Within GGA-PBEsol, TiVGe2Si2 [C2] is found to have a mean distance from the V site to its 14 nearest neighbours of 2.819 Å.